Simulation summary

Crystal; Symmetry; System; Theory; Remark; Calculated highest occupied to lowest unoccupied eigenvalue gap [eV]
VInCsCl6; P312; Vac_Cl× defect, 27-atom host supercell; WC; not the ground state; 0.045
sulphotsumoite (Bi3Te2S); -; -; GAM; -; 0.000
AlGa2Sb3; Pmm2; Cd_Ga defect (site 2 of 3), substitution level 1/8; N12; -; 0.000
CrFeSi; F-43m; -; vdW-DF-cx; -; 0.000